Calculated properties

nickel monosilicide (space group Pnma, orthorhombic), Ti in solid solution, rich limits from the elemental reference phases or the onset of spontaneous vacancy formation, neglecting secondary compound phases by DFT-r2SCAN (remark: not checked against measurements) -> Q_int (equilibrium, Ni-rich, from the most stable site) 4.52 eV, Q_int (equilibrium, Si-rich, from the most stable site) 3.69 eV
Ti5Si3 (space group P63/mcm), dissolved Na, rich limits set by the pure elements or spontaneous vacancies, ignoring other compounds by RPBE on r2SCAN geometries (remark: not checked against measurements) -> Q_int (equilibrium, Ti-rich, from the most stable site) 1.55 eV, Q_int (equilibrium, Si-rich, from the most stable site) 2.76 eV
niobium (space group Im-3m, cubic), Si in solid solution by DFT-r2SCAN (remark: this method missed its lab check) -> activation energy for interstitial diffusion at equilibrium, referenced to the most stable site 2.78 eV
N3Nb4 (space group I4/mmm, tetragonal), W in solid solution, rich limits from the elemental reference phases or the onset of spontaneous vacancy formation, neglecting secondary compound phases by DFT-r2SCAN (remark: not checked against measurements; this route is in doubt) -> Q_int (equilibrium, Nb-rich, from the most stable site) 9.34 eV, Q_int (equilibrium, N-rich, from the most stable site) 10.97 eV
dimolybdenum nitride (space group I4_1/amd, tetragonal), W in solid solution, rich limits from the elemental reference phases or the onset of spontaneous vacancy formation, neglecting secondary compound phases by PBEsol on r2SCAN geometries (remark: not checked against measurements; the host's order may not be its lowest; the perfect host can distort, which makes this less sure; a lower, rearranged form of the interstitial may be missing; this route is in doubt) -> Q_int (equilibrium, Mo-rich, from the most stable site) 8.14 eV, Q_int (equilibrium, N-rich, from the most stable site) 8.43 eV
titanium disilicide (space group Fddd, orthorhombic), Pd in solid solution, rich limits from the elemental reference phases or the onset of spontaneous vacancy formation, neglecting secondary compound phases by DFT-r2SCAN (remark: not checked against measurements) -> Q_int (equilibrium, Ti-rich, from the most stable site) 2.59 eV, Q_int (equilibrium, Si-rich, from the most stable site) 2.84 eV
cobalt disilicide (space group Fm-3m, cubic), Ru in solid solution, rich limits from the elemental reference phases or the onset of spontaneous vacancy formation, neglecting secondary compound phases by RPBE on r2SCAN geometries (remark: not checked against measurements) -> Q_int (equilibrium, Co-rich, from the most stable site) 2.44 eV, Q_int (equilibrium, Si-rich, from the most stable site) 2.52 eV
tungsten disilicide (space group I4/mmm, tetragonal), Ta in solid solution, rich limits from the elemental reference phases or the onset of spontaneous vacancy formation, neglecting secondary compound phases by PBEsol on r2SCAN geometries (remark: not checked against measurements; may not be converged with the cell's size; this route is in doubt) -> Q_int (equilibrium, W-rich, from the most stable site) 10.08 eV, Q_int (equilibrium, Si-rich, from the most stable site) 11.42 eV